{"formula": "ThTc2Si2", "sg": "I4/mmm", "case": "-1.6% biaxial strain in the (001) plane", "xc": "r2SCAN+SOC", "volume per atom [Å³/atom]": 17.6}
{"formula": "Rb2Ni3PbF12", "sg": "R-3m, no. 166", "xc": "PBE+U", "volume per atom [Å³/atom]": 16.8}
{"formula": "Nb3Mo3PtAl", "sg": "R3", "case": "+2% uniaxial strain along [0001]", "xc": "PET-OMAD-S (machine-learned potential)", "volume per atom [Å³/atom]": 16.1}
{"formula": "GeSiO4", "sg": "C2, no. 5", "xc": "MACE-MPA-0 (machine-learned potential)", "volume per atom [Å³/atom]": 16.5}